DFT results

Sn2Ge2Se3Te (Pm), +3% uniaxial strain along [010]; rVV10; volume: 28.7 Å³/atom
trigonal SrBePH (#156), on the lattice of CaBePH; DFT (r2SCAN); mean distance to the nearest neighbour: 1.829 Å; mean distance from the Sr site to its 3 nearest neighbours: 2.238 Å
hexagonal CsScO$_2$ (#194); DFT (r2SCAN); elastic constant C13: 34.38 GPa; elastic constant C33: 200.6 GPa; elastic constant C44: 30.28 GPa; Poisson's ratio (Hill average): 0.273; longitudinal speed of sound in a polycrystal: 5.719 km/s; transverse speed of sound in a polycrystal: 3.195 km/s
hexagonal Na$_3$Sr$_3$AsSb$_2$ (#189), at 6 GPa; DFT (PBEsol); calculated smallest direct gap: 0.943 eV
RbZn4P2As (P4/mmm); DFT (PBEsol); calculated band gap: 0.20 eV
CsCl-type CoGa; hybrid DFT (HSE06) (remark: without LO-TO splitting); highest zone-center phonon frequency: 241 cm-1
tetragonal XeF$_2$ (#139); r²SCAN+D3(BJ) (remark: without LO-TO splitting); highest zone-center phonon frequency: 489 cm-1
MgSc2N (R-3m); DFT (PBEsol); volume: 17.3 Å³/atom